First-principles data

Compound  Case  Functional  Remark  Result
SiBrCH3 on the Si/Ti-terminated C54 TiSi2(131) surface (a < b < c setting)  -  r2SCAN+rVV10//rev-vdW-DF2  the same calculation in rev-vdW-DF2 missed its lab check; some starts fell apart, so it may be short-lived  energy of formation from CH4(g), SiH4(g), HBr(g) and H2(g) -1.89 eV
NiCl adsorbed on I-precovered (6.1 nm⁻²) Si-terminated NiSi2(111)  slab cell with a surface area of 1.15 nm²  optB88-vdW//rev-vdW-DF2  the same calculation in rev-vdW-DF2 missed its lab check on clean surfaces; an adsorbed state may be short-lived  formation energy, ΔE_form, using solid Ni, HCl gas and H2 gas as references -0.88 eV; change in adsorbate binding energy from the clean surface (positive = weakened, negative = strengthened) 0.48 eV
CHOH adsorbed on Mo(110) precovered with 1.1 PhMe per nm²  slab cell with a surface area of 1.75 nm²  RPBE//rev-vdW-DF2  the same calculation in rev-vdW-DF2 missed its lab check on clean surfaces  E_form (ref. CH4(g), H2O(g), H2(g)) 1.86 eV
S_O substitutional defect near the interface of amorphous HfO2 on 1L MoS2  0.9 Å into the amorphous HfO2 from interface 2, at a site bonded to 3 Hf, Fermi level at the VBM of monolayer MoS2, against orthorhombic S8 and O2 molecules  HISS  one site in one model; a nearby site is lower; a lower state of another sort isn't counted; includes a wider rearrangement of the stack; not checked against measurements  formation energy of the defect with charge q = +2 -0.63 eV
interstitial C near the interface of nitrided SiO2 on the polar faces of 4H-SiC  5.5 Å into the amorphous SiO2 from interface 1, the Si face, (0001), of 4H-SiC against nitrided SiO2, bonded to 1 O + 1 Si at charge +2, bonded to 1 O + 2 Si at charge -1, Fermi level at the VBM of 4H-SiC, against graphite  HISS  one site in one model; not checked against measurements  formation energy of the defect with charge q = +1 3.56 eV
nitrogen adatom on PF3-precovered rhodium (111) (3.0 × 10¹⁴ PF3 per cm²)  slab cell with a surface area of 1.01 nm²  r2SCAN+rVV10//rev-vdW-DF2  the same calculation in rev-vdW-DF2 missed its lab check on clean surfaces; the slab's lower magnetic state isn't used  E_f (vs. NH3(g), H2(g)) 0.41 eV; change in adsorbate binding energy from the clean surface (positive = weakened, negative = strengthened) 0.07 eV
SiHI2 adsorbed on Ni-terminated δ-Ni2Si(100) (axes b < a < c) precovered with 5.7 Cl per nm²  1.05 nm² cell  optB88-vdW//rev-vdW-DF2  the same calculation in rev-vdW-DF2 missed its lab check on clean surfaces  E_form (ref. HI(g), SiH4(g), H2(g)) -3.09 eV
indium on the hafnium site near the interface of a-HfO2 on a-In3GaZn2O8  d = 2.1 Å from interface 1 (a-HfO2 side), 8-coordinated by O, E_F = E_V of a-In3GaZn2O8, reservoirs tetragonal In and hcp Hf  HISS  one site in one model; a hybrid's energy for a metal is a doubtful reference; not checked against measurements  formation energy of the defect with charge q = +1 6.66 eV; formation energy of the defect with charge q = 0 8.31 eV; formation energy of the defect with charge q = -1 9.52 eV
vacant oxygen site near the boundary between the Al2O3 overlayer and gallium-terminated GaAs(001)  4.7 Å into the amorphous Al2O3 from interface 2, the lower cation-terminated (001) face of GaAs against Al2O3, at a site bonded to 4 Al, Fermi level at the VBM of GaAs, against O2 molecules  HSE06  one site in one model; not checked against measurements  formation energy of the defect with charge q = +1 5.70 eV; formation energy of the defect with charge q = 0 6.63 eV
interstitial Li near the a-Al2O3/a-InGa3Zn2O8 interface  0.6 Å into the amorphous Al2O3 from interface 2, bonded to 1 Al + 5 O at charge +1, Fermi level at the VBM of amorphous InGa3Zn2O8, against bcc Li  r²SCAN  one site in one model; not checked against measurements  formation energy of the defect with charge q = +1 -3.33 eV
interface-adjacent H interstitial in the HfO2/GaN(0001) heterostructure  0.1 Å into the GaN from interface 2, the N face, (000-1), of GaN against HfO2, bonded to 1 N at charge +1, bonded to 3 Hf at charge -1, Fermi level at the VBM of GaN, against H2 molecules  r²SCAN  one site in one model; not checked against measurements  formation energy of the defect with charge q = +1 -2.04 eV
CH3N(CH2)NH on Pt(111)  -  optB88-vdW//rev-vdW-DF2  the same calculation in rev-vdW-DF2 missed its lab check  E_form (ref. CH4(g), NH3(g), H2(g)) 2.62 eV
Zr(CH3NCH2)(N(CH3)2) adsorbed on Al-terminated D023-ZrAl3(110)  -  r2SCAN+rVV10//rev-vdW-DF2  the same calculation in rev-vdW-DF2 missed its lab check  E_form using solid Zr and CH4, NH3 and H2 gases as references 1.67 eV
an O vacancy near the interface of SiO2 on Si(110)  3.4 Å into the amorphous SiO2 from interface 2, at a site bonded to 2 Si, Fermi level at the VBM of Si, against O2 molecules  HISS  one site in one model; its rebonding leaves an atom further out short of a bond; not checked against measurements  formation energy of the defect with charge q = +2 5.55 eV
amorphous Ga-Zn-O (Ga:Zn = 1:2) containing one interstitial O2 molecule  averaged over sites bordering voids, Fermi level at the bottom of the conduction band, O2 gas as reference  HISS  a learned potential made the glass; not checked against measurements, and a related check on crystals missed; without dispersion  formation energy at charge 0 0.45 eV; formation energy at charge -1 -0.70 eV; formation energy at charge -2 -1.80 eV
CHCCHCHCO adsorbed on Ir(100)  -  rev-vdW-DF2  this method missed its lab check  E_form (ref. CH4(g), H2O(g), H2(g)) 4.09 eV
Pt(CH3)3Cp adsorbed on Si-terminated PtSi(011) (axes b < a < c) precovered with 2.5 H per nm²  1.58 nm² cell  optB88-vdW//rev-vdW-DF2  the same calculation in rev-vdW-DF2 missed its lab check on clean surfaces  formation energy (against Pt(CH3)3Cp(g)) -0.89 eV; change in adsorbate binding energy from the clean surface (positive = weakened, negative = strengthened) 0.02 eV
atomic H adsorbed on Ru/Si-terminated CsCl-type RuSi(110) precovered with 8.2 Cl per nm²  0.97 nm² cell  r2SCAN+rVV10//rev-vdW-DF2  the same calculation in rev-vdW-DF2 missed its lab check on clean surfaces; the surface itself rearranges; the layer rearranges into a lower form than its reference; the search may have missed a lower arrangement of the layer  energy of formation from H2(g) -0.02 eV; change in adsorbate binding energy from the clean surface (positive = weakened, negative = strengthened) 0.26 eV
an O vacancy holding one H in amorphous In2O3 (in cells of 150 atoms)  mean over sites, Fermi level at the conduction band minimum, against ½O2 and ½H2  r²SCAN  a learned potential made the glass; not checked against measurements  formation energy at charge +1 2.37 eV
silicon vacancy close to the Si(001)/Si3N4 interface  in Si, d = 3.8 Å from interface 1, site CN = 4 (Si), E_F − E_V(Si) = 0, referenced to Si  r²SCAN  one site in one model; the defect moves or rebonds away from this site; includes a wider rearrangement of the stack; its rebonding leaves an atom further out short of a bond; not converged with the cell's size; not checked against measurements  formation energy of the defect with charge q = -1 3.38 eV
interstitial hydrogen in amorphous indium magnesium oxide (In:Mg = 5:1)  averaged across 3 sites, 3 In around each site, E_F = E_c, μ referenced to ½E(H2)  HSE06  a learned potential made the glass; not checked against measurements  E_form at charge -1 (only hydride sites included at charge -1) 1.31 eV
NiCl/NiSi(111) adsorption system (Ni/Si-terminated, 7.8 Ni/nm² preadsorbed)  slab cell with a surface area of 1.16 nm²  r2SCAN+rVV10//rev-vdW-DF2  the same calculation in rev-vdW-DF2 missed its lab check on clean surfaces  formation energy, ΔE_form, using solid Ni, HCl gas and H2 gas as references -1.75 eV; change in adsorbate binding energy from the clean surface (positive = weakened, negative = strengthened) 0.30 eV
interstitial F in amorphous In-Zn oxide (In:Zn = 1:2)  at a site where it rests at charge -1 as a fluoride ion, with F bonded to In at 2.21 Å, In at 2.23 Å, Zn at 2.33 Å, Fermi level at the conduction band minimum, against ½F2  r²SCAN  a learned potential made the glass; not checked against measurements; one site in one model  formation energy at charge -1 -2.99 eV
CH3C(O)CHC(CH2)O adsorbed on Al/Cu-terminated η2-CuAl(001) (axes b < c < a)  -  rev-vdW-DF2  this method missed its lab check  E_form (ref. CH4(g), H2O(g), H2(g)) 2.71 eV